First-principles data

1. macedonite (lead titanium oxide): LDA (VWN) (remark: doubtful: it includes the strain energy of another functional's geometry) energy relative to the I4/m structure -24.57 meV/atom